[DFT (r2SCAN)] delafossite CuO2Y (space group R-3m), +2% biaxial strain in the (0001) plane (remark: doubtful): m_h* (harmonic average over directions) = 2.709 mₑ
[MACE-MPA-0 (machine-learned potential)] Al3BiTe2 (space group I4/mmm): lowest zone-centre optic mode frequency (negative when imaginary) = 27.65 cm-1